Formula & Case & Method & Result \\
\hline
CH$_3$CNHCH$_2$/Ru(10-15) & - & rev-vdW-DF2 & total net Bader charge summed over the adsorbate atoms -0.36 e; ΔΦ upon adsorption (1 adsorbate per 1.35 nm²) -0.62 eV; harmonic ν$_{max}$ of the adsorbate 3316 cm-1 \\
atomic Si adsorbed on Mo(110) precovered with 6.2 Br per nm² & 1.12 nm² cell & rev-vdW-DF2 & total net Bader charge summed over the adsorbate atoms -0.21 e; change in work function due to adsorption 0.11 eV; harmonic ν$_{max}$ of the adsorbate 302 cm-1 \\